Simulation summary

r²SCAN predicts that monoclinic SnSb$_3$(PO$_4$)$_4$ (space group Pm, No. 6) has an electrons per atom (filled shells, Sb 5p) of 1.4, a band centre from the valence band top (filled shells, Sb 5p) of -4.68 eV, an electrons per atom (filled shells, P 3p) of 1.1, a band centre from the valence band top (filled shells, P 3p) of -6.11 eV, an electrons per atom (filled shells, O 2p) of 5.0 and a band centre from the valence band top (filled shells, O 2p) of -3.96 eV.

r²SCAN gives LaCo4B (space group P6/mmm) an electrons per atom (filled shells, B 2p) of 2.7 and a band centre from the Fermi level (filled shells, B 2p) of -3.96 eV.

r2SCAN+rVV10 predicts that monoclinic Rb$_8$Br$_3$Cl$_4$ (space group C2/m, No. 12) has an electrons per atom (filled shells, Rb 4p) of 6.0, a band centre from the valence band top (filled shells, Rb 4p) of -12.96 eV, an electrons per atom (filled shells, Br 4p) of 5.8, a band centre from the valence band top (filled shells, Br 4p) of -4.70 eV, an electrons per atom (filled shells, Cl 3p) of 5.8 and a band centre from the valence band top (filled shells, Cl 3p) of -4.97 eV.

r²SCAN gives orthorhombic MoNiAsO (space group Pmmn, No. 59) an electrons per atom (filled shells, As 4p) of 3.5, a band centre from the Fermi level (filled shells, As 4p) of -4.86 eV, an electrons per atom (filled shells, O 2p) of 4.7 and a band centre from the Fermi level (filled shells, O 2p) of -5.91 eV.

r²SCAN predicts that orthorhombic Ba$_5$NbN$_4$F$_2$ (space group Amm2, No. 38) has an electrons per atom (filled shells, F 2p) of 5.7 and a band centre from the valence band top (filled shells, F 2p) of -7.14 eV.

r2SCAN+rVV10 gives monoclinic cesium chloride (Cs$_6$Cl$_5$) (space group C2/m, No. 12) an electrons per atom (filled shells, Cs 5p) of 6.0, a band centre from the valence band top (filled shells, Cs 5p) of -10.58 eV, an electrons per atom (filled shells, Cl 3p) of 5.8 and a band centre from the valence band top (filled shells, Cl 3p) of -4.98 eV.

r2SCAN+rVV10 predicts that monoclinic C$_{12}$H$_7$CeN$_2$O$_7$ (space group Cc, No. 9) has an electrons per atom (filled shells, Ce 5d) of 1.1, a band centre from the valence band top (filled shells, Ce 5d) of -6.17 eV, an electrons per atom (filled shells, Ce 4f) of 1.2, a band centre from the valence band top (filled shells, Ce 4f) of -0.35 eV, an electrons per atom (filled shells, C 2p) of 2.2 and a band centre from the valence band top (filled shells, C 2p) of -7.07 eV.

r2SCAN+rVV10 gives triclinic Tl$_2$MnSiS$_4$ (space group P$\bar{1}$, No. 2) an electrons per atom (filled shells, Tl 6s) of 1.9, a band centre from the valence band top (filled shells, Tl 6s) of -4.32 eV, an electrons per atom (filled shells, Tl 6p) of 0.9, an electrons per atom (filled shells, Mn 3d) of 5.3, a band centre from the valence band top (filled shells, Mn 3d) of -2.49 eV and an electrons per atom (filled shells, Si 3p) of 2.2.

r²SCAN predicts that cubic NiPd$_7$ intermetallic (space group Fm$\bar{3}$m, No. 225) has an electrons per atom (filled shells, Ni 3d) of 8.6, a band centre from the Fermi level (filled shells, Ni 3d) of -2.50 eV, an electrons per atom (filled shells, Pd 4d) of 9.3 and a band centre from the Fermi level (filled shells, Pd 4d) of -2.72 eV.

r2SCAN+rVV10 gives hexagonal uranium titanium antimonide (U$_3$TiSb$_5$) (space group P6$_3$/mcm, No. 193) an electrons per atom (filled shells, U 6d) of 2.6, an electrons per atom (filled shells, U 5f) of 3.1, a band centre from the Fermi level (filled shells, U 5f) of -0.84 eV, an electrons per atom (filled shells, Ti 3d) of 2.9, a band centre from the Fermi level (filled shells, Ti 3d) of -1.87 eV and an electrons per atom (filled shells, Sb 5s) of 1.5.

r2SCAN+U predicts that monoclinic K$_5$Ce$_2$(SO$_4$)$_6$·H$_2$O (space group Cc, No. 9) has an electrons per atom (filled shells, Ce 4f) of 0.9 and a band centre from the Fermi level (filled shells, Ce 4f) of -1.03 eV.

r²SCAN gives L21 Rh$_2$NiSn an electrons per atom (filled shells, Sn 5p) of 2.7 and a band centre from the Fermi level (filled shells, Sn 5p) of -4.50 eV.

r2SCAN+rVV10 predicts that orthorhombic Ba$_6$Au$_2$Ga intermetallic (space group Fmmm, No. 69) has an electrons per atom (filled shells, Ba 5p) of 6.0, a band centre from the Fermi level (filled shells, Ba 5p) of -14.35 eV, an electrons per atom (filled shells, Au 5d) of 9.8, a band centre from the Fermi level (filled shells, Au 5d) of -4.54 eV, an electrons per atom (filled shells, Ga 4s) of 1.7 and a band centre from the Fermi level (filled shells, Ga 4s) of -5.55 eV.

r2SCAN+rVV10 gives K2CeScS4 (space group P2/m) an electrons per atom (filled shells, K 3p) of 6.0, a band centre from the valence band top (filled shells, K 3p) of -14.82 eV, an electrons per atom (filled shells, Ce 5d) of 1.8, an electrons per atom (filled shells, Ce 4f) of 1.2, a band centre from the valence band top (filled shells, Ce 4f) of -0.39 eV and an electrons per atom (filled shells, Sc 3d) of 1.5.

r²SCAN predicts that Ba2NbO4 (space group P21/c) has an electrons per atom (filled shells, Ba 5p) of 5.9, a band centre from the valence band top (filled shells, Ba 5p) of -13.48 eV, an electrons per atom (filled shells, Nb 4d) of 2.9, a band centre from the valence band top (filled shells, Nb 4d) of -5.24 eV, an electrons per atom (filled shells, O 2p) of 5.0 and a band centre from the valence band top (filled shells, O 2p) of -4.55 eV.

r²SCAN gives NaCu3F8 (space group C2/m) an electrons per atom (filled shells, Cu 3d) of 9.0, a band centre from the valence band top (filled shells, Cu 3d) of -3.13 eV, an electrons per atom (filled shells, F 2p) of 5.7 and a band centre from the valence band top (filled shells, F 2p) of -4.27 eV.